| Compound | Symmetry | Method | Average volume per atom [Å³/atom] |
|---|---|---|---|
| PoSe4Te | P2/m | r²SCAN+D4 | 28.7 |
| CsIn2Rb3Te4Tl2 | Pm | DFT-r2SCAN | 43.1 |